Computed values

| crystal | case | method | remark | result |
|---|---|---|---|---|
| non-crystalline InGaZnO4 formed by cooling at 3 kelvin per picosecond | O atom (neighbours Ga at 1.80 Å (which has 4 O), Zn at 1.94 Å (4 O), Zn at 1.99 Å (5 O); 3.3 Å from the defect) at an O vacancy (charge 0; the missing O was bonded to 2 In, 1 Ga and 1 Zn; nearest metals Ga at 1.5 Å, Zn at 1.8 Å, In at 2.0 Å, In at 2.5 Å and Zn at 3.3 Å) | LAK ΔSCF on r2SCAN geometries | not checked against measurements; a learned potential made the glass | ΔEB(O 1s) with respect to the pristine-film O average -0.25 eV |
| alpha-aluminum(III) oxide | Ta interstitial, charge +3, atom: O with 2 Al at 1.80 to 1.82 Å and 1 Ta at 1.90 Å, 1.9 Å from the defect | PBEsol ΔSCF on r2SCAN geometries | such values missed their lab check | change in oxygen 1s binding energy from its perfect-crystal value 0.91 eV |
| alpha-quartz silicon(IV) oxide | Sn substituting for Si neighboring a H interstitial, charge +1, atom: O with 1 H at 1.00 Å, 1 Si at 1.71 Å and 1 Sn at 2.09 Å, 1.0 Å from the defect | r2SCAN ΔSCF | such values missed their lab check | change in oxygen 1s binding energy from its perfect-crystal value 3.04 eV; initial-state O 1s binding-energy shift with respect to the pristine crystal 3.27 eV; final-state relaxation contribution to the O 1s BE shift from the perfect-lattice value -0.23 eV |